Computed values

Cs1 Ge1 S5 Ta1 (#2), valence-band holes / HSE06 + spin-orbit coupling / thermopower at 300 K for a doping level of 1e+18 cm⁻³ 606 μV/K / thermopower at 300 K for a doping level of 1e+19 cm⁻³ 408 μV/K / thermopower at 300 K for a doping level of 1e+20 cm⁻³ 217 μV/K / thermopower at 300 K for a doping level of 1e+21 cm⁻³ 70 μV/K